Calculated properties

According to r²SCAN+rVV10, trigonal Bi$_{4}$Mg$_{5}$Ca (space group P$\bar{3}$m1, no. 164) has a specific heat c$_{v}$ at 298 K of 0.239 J/(g K).
According to r2SCAN, scheelite-type dysprosium orthovanadate has a specific heat c$_{v}$ at 298 K of 0.398 J/(g K).
According to r2SCAN, Li4PbSnO6 (space group C2) has a specific heat c$_{v}$ at 298 K of 0.534 J/(g K).
According to r²SCAN+U, tetragonal Sn$_{2}$FeCaO$_{6}$ (space group P4$_{2}$/nmc, no. 137) has a specific heat c$_{v}$ at 298 K of 0.455 J/(g K).
At the r2SCAN level, orthorhombic Cd$_{2}$MgS$_{3}$ (space group Imm2, no. 44) shows a specific heat c$_{v}$ at 298 K of 0.394 J/(g K).
According to r²SCAN+U, triclinic TaMnMg$_{2}$O$_{6}$ (space group P1, no. 1) has a specific heat c$_{v}$ at 298 K of 0.490 J/(g K).
At the r²SCAN+rVV10 level, Ag2HgSiTe2Se2 (space group C2) shows a specific heat c$_{v}$ at 298 K of 0.221 J/(g K).
At the r2SCAN level, hexagonal La$_{4}$NS$_{3}$Cl$_{3}$ (space group P6$_{3}$mc, no. 186) shows a specific heat c$_{v}$ at 298 K of 0.329 J/(g K).
According to r2SCAN, rhombohedral KPO$_{2}$NH (space group R$\bar{3}$, no. 148) has a specific heat c$_{v}$ at 298 K of 0.756 J/(g K).
At the r2SCAN level, monoclinic scandium oxide fluoride (space group P2$_{1}$/c, no. 14) shows a specific heat c$_{v}$ at 298 K of 0.730 J/(g K).
According to r2SCAN, O3-RhNaO$_{2}$ has a specific heat c$_{v}$ at 298 K of 0.489 J/(g K).
According to r2SCAN, orthorhombic GaSrH$_{5}$ (space group Pnma, no. 62) has a specific heat c$_{v}$ at 298 K of 0.555 J/(g K).